| crystal | space group | case | method | remark | result |
|---|---|---|---|---|---|
| In3PSb2 | No. 8 | (010) surface plane, film thickness 20.1 Å | r²SCAN | - | mean distance to the nearest neighbour 2.667 Å; distance between the film's outermost nuclei 19.04 Å; shortest distance between two atoms 2.539 Å |
| Ta3Nb3W4Mo4 | Cmmm | - | HSE | - | formation energy -0.07 eV/atom |
| As4Ca3Pd2 | No. 12 | (110) surface plane, film thickness 8.1 Å | r²SCAN | - | density of states within about 0.2 eV of the Fermi level 0.360 states/eV per atom |
| As2Rh2Sr | No. 14 | yttrium substitutional on strontium (Y_Sr), 1 in every 8 substituted | r²SCAN-L | doubtful: it includes the strain energy of another functional's geometry | substitution energy 0.46 eV |
| Mn3RuS6 | No. 148 | neutral manganese vacancy (V_Mn) (site 1 of 2), 30-atom supercell, elemental reference states | HSE | not the ground state; doubtful: it includes the strain energy of another functional's geometry | formation energy 2.29 eV |
| MoNbS8W2 | No. 44 | neutral sulfur vacancy (V_S) (site 3 of 4), calculated in a cell of 24 atoms | optB88-vdW | - | density of states within about 0.4 eV of the Fermi level 0.362 states/eV per atom |
| Co2GaNi | No. 123 | - | PBEsol+DMFT | - | largest lasting moment of a d shell in the paramagnet 0.862 μB; largest instantaneous moment of a d shell 1.590 μB; mass enhancement of the quasiparticles 2.372 |
| KLi2RbTe2 | No. 99 | - | HSE | doubtful | hole mass (harmonic mean over directions) 0.803 m_e |